{"compound": "adsorbed IrF6 on IrAl(110) (mixed Al/Ir termination, F precoverage 9.8 nm⁻²)", "system": "1.02 nm² cell", "method": "rev-vdW-DF2", "remark": "the surface itself rearranges; an adsorbed state may be short-lived; it may split as it lands; the layer has a lower arrangement that the search missed; the search may have missed a lower arrangement of the layer; may include a further rebuilding of the surface", "shortest bond from adsorbate Ir to surface Al [Å]": 2.99, "shortest bond from adsorbate Ir to surface Ir [Å]": 3.02, "shortest bond from adsorbate F to surface Al [Å]": 1.75, "longest Ir-F bond length within the adsorbate [Å]": 2.27}